When As2 Hg1 O6 in P6₃/mcm is calculated with DD-r²SCANH with spin-orbit coupling, the calculated energy gap is 3.60 eV.
When As1 Li3 Se4 in I4̄2m is calculated with DFT (r2SCAN), the calculated energy gap is 1.75 eV.
When Be1 F3 Na1 in C222₁ is calculated with hybrid DFT (HSE06), the calculated energy gap is 9.66 eV.
We ran hybrid DFT (HSE06) on Mg1 Ni1 O3 in R3̄ and found that its calculated energy gap is 3.12 eV.
When Ca1 Cl3 I1 in P2/m is calculated with hybrid DFT (HSE06), the calculated energy gap is 2.86 eV.
When Al1 In1 O4 Si1 in P2₁/c is calculated with r²SCANh, the calculated energy gap is 3.29 eV.
We ran DFT (PBEsol) on Ir1 Mg2 Pt1 in Fm3̄m and found that its calculated energy gap is 0.00 eV.
When Be2 Ru1 in I4/mmm is calculated with DFT (r2SCAN), the calculated energy gap is 0.00 eV. Measurements on Be2 Ru1 (phase not stated) find a band gap of 0 eV (a metal, no gap).